hexagonal Li₂AlB₂ (P6̄m2) by PBE => density 1.67 g/cm³, ΔE vs. competing phases 111 meV/atom, crystal binding energy relative to isolated atoms 3.94 eV/atom, density of states at the Fermi energy 0.25 per eV per atom